Computed values

We ran PBEsol on r2SCAN+rVV10 geometries on rutile TiO2 with 1 Pb for Ti and 2 Ta for Ti in 16 formula units (lowest arrangement found, stress-free, space group P1, the ideal rutile cell's axes a ≤ b) (remark: not checked against measurements; the rutile cell can't hold a distortion that may lower it) and found that its mean Born effective charge of Pb along a is 3.44 e, its mean Born effective charge of Pb along b is 3.43 e, its mean Born effective charge of Pb along c is 4.62 e, its mean Born effective charge of O along a is -3.02 e, its mean Born effective charge of O along b is -3.03 e and its mean Born effective charge of O along c is -3.58 e.